When cubic MgCuSn (110) (F4̄3m, no. 216) (slab thickness = 8.8 Å) is calculated with LDA (remark: doubtful: it includes the strain energy of another functional's geometry), the surface energy is 1.1 J/m².
We ran MACE-MPA-0 (machine-learned potential) on tetragonal Sr₂ZrSnO₆ (I4/m, no. 87) and found that its formation energy is -2.9 eV per atom.
We ran LDA (VWN) on orthorhombic WMo (010) (Cmmm, no. 65) (slab thickness = 6.7 Å) and found that its density of states within about 0.2 eV of the Fermi level is 0.902 states/eV per atom.
When rhombohedral PbSnSSe (R3m, no. 160) is calculated with LDA, the volume is 25 Å³ per atom.
When the (100) surface of CaC2-type LuC2 (I4/mmm) (3.5 Å film) is calculated with PBEsol, the work function is 3.9 eV.
We ran PBEsol on orthorhombic LaSO (110) (Cmce, no. 64) (slab thickness = 13.4 Å) and found that its ionization energy is 3.4 eV.
We ran r²SCAN+rVV10 on a neutral Sn vacancy in rhombohedral Li₅Sn₂ (R3̄m, no. 166) (28-site supercell, μ_Sn at the Sn-rich limit) (remark: doubtful: it includes the strain energy of another functional's geometry) and found that its formation energy is 1.9 eV.
We ran PBE+D3 on rhombohedral Cd₂PI (112̄0) (R3m, no. 160) (slab thickness = 4.3 Å) and found that its surface energy is 0.4 J/m².